C4H5FO2 (P21/c) by r2SCAN+rVV10 -> n(C 2p) per atom summed over filled states 2.5, carbon 2p band centre (filled states only, valence band top at zero) -4.69 eV, n(H 1s) per atom summed over filled states 0.6, hydrogen 1s band centre (filled states only, valence band top at zero) -5.12 eV, n(O 2p) per atom summed over filled states 4.6, oxygen 2p band centre (filled states only, valence band top at zero) -4.08 eV
C10H14CoN4O8 (P-1) by r2SCAN+rVV10 -> n(N 2p) per atom summed over filled states 3.3, nitrogen 2p band centre (filled states only, valence band top at zero) -5.14 eV, n(H 1s) per atom summed over filled states 0.5, hydrogen 1s band centre (filled states only, valence band top at zero) -7.46 eV
Cl6GaNa2Y (R3) by r2SCAN+rVV10 -> n(Y 4d) per atom summed over filled states 1.6, n(Ga 4s) per atom summed over filled states 1.9, gallium 4s band centre (filled states only, valence band top at zero) -2.38 eV, n(Ga 4p) per atom summed over filled states 0.8, n(Cl 3p) per atom summed over filled states 5.5, chlorine 3p band centre (filled states only, valence band top at zero) -2.39 eV
Bi2RuY3Zr3 (P-62m) by r2SCAN+rVV10 -> n(Y 4d) per atom summed over filled states 2.1, occupied Y 4d band centre relative to E_F -1.89 eV, n(Zr 4d) per atom summed over filled states 3.0, occupied Zr 4d band centre relative to E_F -1.73 eV, n(Ru 4d) per atom summed over filled states 7.3, occupied Ru 4d band centre relative to E_F -2.62 eV